| Crystal | Space group | System | Method | Result | experimental value |
|---|---|---|---|---|---|
| Li₂AuCd | Fm-3m | - | DFT-r2SCAN | cell length a 6.323 Å | - |
| Zr2SSe2Te | P3m1 | P substituting for Se (site 4 of 4), 1 in 12 | r2SCAN+D3(BJ) | cell length a 3.737 Å; unit cell dimension c 26.04 Å; doped-site bond distance d_avg, averaged over the 3 nearest neighbours 2.505 Å; relative change in mean atomic volume 0.288 % | - |
| CdGeI4 | Pm | - | PBE+D3(BJ) | cell length a 7.296 Å; b 4.235 Å; unit cell dimension c 20.59 Å; mass density 5.422 g/cc; mean NN distance 3.001 Å; ∠(a, c) of the conventional cell 90.08 ° | - |
| Hf₂SSe₂Te | P3m1 | - | r2SCAN+D3(BJ) | cell length a 3.664 Å; unit cell dimension c 13.03 Å | - |
| MgZn₂O₃ | P6₃mc | - | DFT-PBE | cell length a 3.292 Å; unit cell dimension c 15.71 Å | - |
| ThCr2Si2-type CeNi₂As₂ | - | - | DFT-PBEsol | cell length a 4.007 Å; unit cell dimension c 10.01 Å; mass density 8.417 g/cc; mean NN distance 2.491 Å; smallest interatomic separation 2.334 Å | - |
| NiBrI | R3m | Te replacing I, substitution level 1/8 | PBE+D3(BJ) | cell length a 3.754 Å; unit cell dimension c 18.25 Å; doped-site bond distance d_avg, averaged over the 3 nearest neighbours 2.586 Å; relative change in mean atomic volume -1.701 % | - |
| L12 yttrium trialuminide | Pm-3m | Ca replacing Y, x_Ca = 12.5% | DFT-r2SCAN | cell length a 4.247 Å; doped-site bond distance d_avg, averaged over the 12 nearest neighbours 3.001 Å; relative change in mean atomic volume 0.304 % | - |
| willemite-II trisilicon tetranitride | - | Al replacing Si, substitution level 1/12 | DFT-r2SCAN | cell length a 6.474 Å; doped-site bond distance d_avg, averaged over the 4 nearest neighbours 1.855 Å; relative change in mean atomic volume 1.526 % | - |
| Fe2CoAg | Pmmm | - | DFT-PBE | cell length a 2.752 Å; b 3.462 Å; unit cell dimension c 5.595 Å; mass density 8.676 g/cc; mean NN distance 2.491 Å; smallest interatomic separation 2.358 Å | - |
| InAlO₃ | R3c | - | DFT-PBE | cell length a 5.197 Å; unit cell dimension c 13.52 Å | - |
| Pd (palladium) | Fm-3m | - | DFT-PBE | cell length a 3.946 Å | a = 3.89 Å (fcc, 298 K) |
| Fe₂PtNi₉ | P4/mmm | Cu replacing Ni (site 1 of 4), x_Cu = 5.56% | DFT-PBEsol | cell length a 3.534 Å; unit cell dimension c 10.58 Å; doped-site bond distance d_avg, averaged over the 12 nearest neighbours 2.491 Å; relative change in mean atomic volume 0.467 % | - |
| rock-salt lead monotelluride | - | - | DFT-PBE | cell length a 6.568 Å; mass density 7.847 g/cc; mean NN distance 3.284 Å; smallest interatomic separation 3.284 Å | a = 6.462 Å (298 K), density 8.15 g/cm³ (altaite, natural mineral) |
| In₂NCl | Pmn2₁ | - | PBE+D3(BJ) | cell length a 3.621 Å; b 4.958 Å; unit cell dimension c 10.70 Å; mass density 4.827 g/cc; mean NN distance 2.215 Å; mean interlayer d-spacing 4.958 Å | - |
| ordered Cd₀.₅Zn₀.₅O | R3m | Ag replacing Cd, substitution level 1/7 | DFT-PBEsol | cell length a 3.328 Å; unit cell dimension c 17.12 Å; doped-site bond distance d_avg, averaged over the 4 nearest neighbours 2.186 Å; relative change in mean atomic volume -0.797 % | - |